Simulation summary

Compound & Theory & Remark & Result \\
\hline
amorphous Mg54Si37Ta9 oxynitride with 40% N & a learned potential & - & density 3.596 g/cm³; number density 82.91 atoms/nm³; mean coordination of the cations 4.515 \\
amorphous 62.6SnO$_2$-25.7HfO$_2$-11.7Al$_2$O$_3$ (mol%) & r2SCAN+rVV10 & a learned potential made the glass & density 6.675 g/cm³; Young's modulus 133 GPa; mean coordination of the cations 5.70; mean bond length 2.029 Å; formation energy -2.47 eV/atom \\
amorphous 53ZrO$_2$·47HfO$_2$ & r2SCAN+rVV10 & a learned potential made the glass & density 7.356 g/cm³; Young's modulus 135 GPa; mean coordination of the cations 6.46; mean bond length 2.120 Å; formation energy -3.69 eV/atom \\
amorphous Si72Mg23B5 oxynitride with 64% N & r2SCAN+rVV10 & a learned potential made the glass & density 2.893 g/cm³; Young's modulus 182 GPa; mean coordination of the cations 4.13; mean bond length 1.809 Å; formation energy -1.71 eV/atom \\